DFT results

1. LiCaCuSiS$_4$ in P2$_1$/c, #14: derived from a symmetry test for piezoelectricity sensing figure of a clamped film 0.0 GV/m
2. full-Heusler Mn$_2$TiSi: phonons alone in PBEsol, with the spins held in order, at 300 K phonon-limited resistivity at 300 K 22.51 μΩ cm